DFT results

Calculations on CuTi2Se4 (space group Fd-3m) with r2SCAN meta-GGA yield an electrons per atom (filled shells, Cu 3d) of 9.7, a band centre from the Fermi level (filled shells, Cu 3d) of -2.56 eV, an electrons per atom (filled shells, Ti 3d) of 2.7, a band centre from the Fermi level (filled shells, Ti 3d) of -2.84 eV, an electrons per atom (filled shells, Se 4p) of 4.7 and a band centre from the Fermi level (filled shells, Se 4p) of -3.70 eV.
Calculations on VAu4 (space group I4/m) with r2SCAN meta-GGA yield a states at the Fermi level of 0.41 per eV per atom.
With r2SCAN meta-GGA, we obtain for InRuF6 (space group R-3) a nearest neighbours (Ru–F) of 2.00 Å and a nearest neighbours (In–F) of 2.08 Å.
Calculations on KAg(NO3)2 (potassium silver nitrate) (space group C2/c) with r2SCAN meta-GGA yield a r2SCAN gap without the coupling of 2.54 eV.
With r2SCAN meta-GGA, we obtain for K2ZnSb(SH)S3 (space group P-1) an elastic constant (C44) of 10.3 GPa, an elastic constant (C55) of 10.6 GPa, an elastic constant (C66) of 9.7 GPa, an elastic constant (C14) of 1.6 GPa, an elastic constant (C15) of -1.0 GPa and an elastic constant (C16) of -2.3 GPa.
Calculations on NiNb2O6 (space group P321) with HSE06 hybrid DFT yield a sizes of the largest moments within atomic spheres (Ni) of 1.71 μB.
Calculations on PdCu4 (space group P42/m) with r2SCAN meta-GGA yield a plasma frequency of 6.28 eV, a rms Fermi velocity of 7.84 ×10⁵ m/s, a resistivity times mean free path of 10.2 ×10⁻¹⁶ Ω m², a lowest plasma frequency of 6.03 eV, a highest plasma frequency of 6.74 eV and a resistivity times mean free path along best axis of 9.02 ×10⁻¹⁶ Ω m².
With r2SCAN+rVV10 shifted to the HSE06 gap, we obtain for CsSnBr3 (cesium tin bromide) (space group P4/mbm) a calculated onset above band gap of 0.15 eV, an onset of direct absorption at 10 per μm of 2.10 eV, a direct absorption at 589 nm of 10 per μm and an efficiency of an ideal solar cell 0.5 μm thick by direct absorption of 27.3 %.
Calculations on C30H28F4N12O6 (space group P-1) with r2SCAN+rVV10 yield a hole mass (at 11° from [1−11]) of 6.4 m_e and a hole mass (at 22° from [11−1]) of 7.7 m_e.
With r2SCAN meta-GGA, we obtain for Gd2Zr2O7 (gadolinium zirconate) (space group P2_1/c) an effective density of valence states at 300 K of 8.5e+20 per cm³, a distance to the next valence band of its spin of 0.00 eV and a distance to the valence top of the other spin of 0.02 eV.
Calculations on LaHgGe (space group C2/m) with r2SCAN meta-GGA yield a colour CIELAB (L*) of 72, a colour CIELAB (a*) of 2, a colour CIELAB (b*) of -2 and a colour CIELAB (C*) of 3.
Calculations on Ta7Mo (space group Pmmm) with r2SCAN meta-GGA yield an electrons per atom (filled shells, Ta 5d) of 4.0, a band centre from the Fermi level (filled shells, Ta 5d) of -1.80 eV, an electrons per atom (filled shells, Mo 4d) of 5.4 and a band centre from the Fermi level (filled shells, Mo 4d) of -1.95 eV.
Calculations on Ag5ClF4 (space group I4/m) with r2SCAN meta-GGA yield a formation energy of -1.05 eV per atom.
With r2SCAN+rVV10, we obtain for TlPbI3 (thallium lead iodide) (space group Cmcm) a mean Bader basin volume (Tl) of 32.6 Å³, a mean Bader basin volume (Pb) of 26.6 Å³ and a mean Bader basin volume (I) of 48.0 Å³.
Calculations on CsKRhCl6 (space group P312) with r2SCAN+rVV10 yield an electron mass (in the ab plane) of 19 m_e.
With r2SCAN+U+rVV10, we obtain for CsCuFe2Br8 (space group C2/m) a distance to the next valence band of its spin of 0.02 eV.